formula  symmetry  theory  result
RbCr(SeO4)2  P-3  r²SCAN shifted to the HSE06 gap  zero-frequency electronic refractive index 1.71; ε∞ 2.93; RI at 589 nm 1.73; birefringence in the long-wavelength limit 0.011; birefringence at 589 nm 0.012; Abbe number 46
Cs3NbBr7  Cm  r²SCAN+rVV10 shifted to the HSE06 gap  zero-frequency electronic refractive index 1.86; ε∞ 3.46; RI at 589 nm 1.88; birefringence in the long-wavelength limit 0.051; birefringence at 589 nm 0.067; direct absorption onset at α = 1 μm⁻¹ 1.62 eV